At the PET-MAD-S 1.6+D3(BJ) (machine-learned potential) level, InGa7Se5S3 [P3m1] (-3% (0001) biaxial strain) shows a cell volume per atom of 23 Å³ per atom.